- an O vacancy with added H near the interface of amorphous SiO2 on amorphous InGaZnO4, 6.4 Å into the amorphous InGaZnO4 from interface 1: r²SCAN (remark: one site in one model; the defect moves or rebonds away from this site; a lower structure may be missing; the passivant doesn't stay bonded at the defect; includes a wider rearrangement of the stack; an unsure charge correction; its depth differs with its charge; not checked against measurements) E$_{b}$(H) at E$_{F}$ = E$_{V}$ of a-InGaZnO$_{4}$ (vs. free H atom, E$_{b}$ > 0 means bound) 4.33 eV, detachment energy of hydrogen as a free atom when the Fermi level lies at midgap of amorphous InGaZnO$_{4}$ 3.57 eV, hydrogen binding energy (positive when bound, relative to the free atom) for E$_{F}$ at the bottom of the conduction band of amorphous InGaZnO$_{4}$ 2.82 eV
- O dangling bond (backed by one Si) with added H near the interface of amorphous SiO2 on monolayer MoS2, a-SiO$_{2}$ side of interface 1, d = 0.5 Å: HSE06+D3(BJ) (remark: one site in one model; a lower structure may be missing; this method missed its lab check) binding energy (positive if bound) relative to a free H atom, Fermi level at mid-gap of monolayer MoS$_{2}$ 4.89 eV, ΔE$_{b}$ (positive if bound) vs. a free H atom, E$_{F}$ = E$_{c}$ of monolayer MoS$_{2}$ 3.83 eV
- N_O + H near the interface of amorphous HfO$_{2}$ on amorphous In$_{2}$O$_{3}$, a-In$_{2}$O$_{3}$ side of interface 1, d = 0.6 Å: HSE06 (remark: one site in one model; includes a wider rearrangement of the stack; a lower state of another sort isn't counted; the passivant doesn't stay bonded at the defect; an unsure charge correction; its depth differs with its charge; not checked against measurements) binding energy E$_{b}$ referenced to an isolated H atom, positive for a bound state, with the defect charge unchanged at +5 2.86 eV, E$_{b}$(H) at E$_{F}$ = E$_{V}$ of a-In$_{2}$O$_{3}$ (vs. free H atom, E$_{b}$ > 0 means bound) 5.42 eV, detachment energy of hydrogen as a free atom when the Fermi level lies at midgap of amorphous In$_{2}$O$_{3}$ 4.41 eV